Calculated properties

formula  symmetry  theory  remark  ω_max(Γ) [cm-1]
monoclinic Ge5Te6  #12  PET-OMAD-S (machine-learned potential)  without LO-TO splitting  175
orthorhombic Cu3BiS4  #31  PET-OMAD-S (machine-learned potential)  without LO-TO splitting  310
orthorhombic Ca3FeN3  #63  PET-OMat-S (machine-learned potential)  without LO-TO splitting  650
Nb3W3Mo2  Immm  PET-OMat-S (machine-learned potential)  without LO-TO splitting  266
WCo5Pt6  Cmmm  PET-OMat-S (machine-learned potential)  without LO-TO splitting  236
rhombohedral Ga2Al2BAs5  #160  DFT-PBEsol  without LO-TO splitting  631
trigonal TaNb2VC2  #156  MACE-MPA-0 (machine-learned potential)  without LO-TO splitting  586
Mn4Co3Ni  P4/mmm  DFT-PBEsol  without LO-TO splitting  316
orthorhombic NbFe4B2  #65  DFT-PBEsol  without LO-TO splitting  722
hexagonal Mo4InGeC2  #187  PET-OMat-S (machine-learned potential)  without LO-TO splitting  575
YNi2Sb2  P4/nmm  MACE-MPA-0 (machine-learned potential)  without LO-TO splitting  235
Hf3Ti3GeSi2  P-62m  PET-MAD-S 1.6 (machine-learned potential)  without LO-TO splitting  343
ZrAg5  C2/m  EAM (force field)  without LO-TO splitting  197
trigonal VHfNbC3  #156  DFT-PBEsol  without LO-TO splitting  662
tetragonal Au7CuAl2  #139  PET-OMAD-S (machine-learned potential)  doubtful: it relaxed to a cell whose proportions differ from the given one's by over 8%; without LO-TO splitting  323
monoclinic Sr6SeTe5  #12  MACE-MPA-0 (machine-learned potential)  without LO-TO splitting  141
triclinic RbCl3  #2  DFT-PBEsol  without LO-TO splitting  314
rhombohedral PdNi3  #166  DFT-PBEsol  without LO-TO splitting  296
orthorhombic Au2AgIn2  #59  DFT (r2SCAN)  without LO-TO splitting  160
hexagonal Hf2NiAsP  #194  DFT-PBEsol  without LO-TO splitting  430
tetragonal LaYSbO2  #107  DFT-PBEsol  without LO-TO splitting  492
trigonal CdGa2HfO6  #164  MACE-MPA-0 (machine-learned potential)  without LO-TO splitting  691
monoclinic K2Cd3SnP4  #8  PET-MAD-S 1.6+D3(BJ) (machine-learned potential)  without LO-TO splitting  314
hexagonal Ca3RhGa3Ge2  #189  DFT-PBEsol  without LO-TO splitting  243
hexagonal Zr3NbC2N2  #187  DFT-PBEsol  without LO-TO splitting  686
Rb2SrSnTe4  I-42m  SevenNet-0 (machine-learned potential)  without LO-TO splitting  144
cubic Sc2Ni6B  #225  DFT-PBEsol  without LO-TO splitting  626
rhombohedral CdHgZn3Te5  #160  Stillinger-Weber (force field)  without LO-TO splitting  271
tetragonal Sc2IrAl  #123  DFT-PBEsol  without LO-TO splitting  291
monoclinic Y2IrSi2  #12  DFT-PBEsol  without LO-TO splitting  375
orthorhombic MnPt3Cu  #63  DFT-PBEsol  not the ground state; without LO-TO splitting  259
hexagonal Sc2Co3Al  #194  DFT (r2SCAN)  without LO-TO splitting  387